Calculated properties

At the LDA level, AuAlS2 in P42/m, #84 (remark: doubtful: it includes the strain energy of another functional's geometry) shows an energy difference ΔE with respect to the R-3m phase of 134.0 meV/atom.